* tetragonal TaP (tantalum monophosphide) in I4₁md, substrate-free layer, 0.66 nm thick, parallel to the (100) plane, 4-atomic-layer-thick film: PBEsol on rescaled r2SCAN geometries density of states at the Fermi level 0.464 states/(eV atom)
* β-Si₃N₄(0001) (6.0 NH₂/nm², 6.0 NH/nm²), C atom (in C5H7O2, which has no bond to the surface; bonded to H and 2 C) of reacted acetylacetone (enol) (split into C5H7O2 (with no bond to the surface) and H (on N)), 0.67 nm⁻² coverage: r2SCAN on r2SCAN+rVV10 geometries (remark: other products may be lower) Bader charge of C (ground state) -0.04 e, Bader charge of C (with the core hole, counting its charge) -1.24 e, adsorbate's gain of Bader electrons with the core hole (which overstates the charge transfer) 0.09
* single K atom adsorbed on suspended single-layer black phosphorus: rev-vdW-DF2 (remark: depends on the cell's size; a carrier spreads over the cell; not checked against measurements) binding energy of the free neutral atom to the sheet (positive if bound) 1.89 eV
* gaseous GeH3(NH2), name: aminogermane: ωB97X-D3(BJ) zero-point energy 1.342 eV, lowest harmonic wavenumber 171 cm-1, highest harmonic wavenumber 3660 cm-1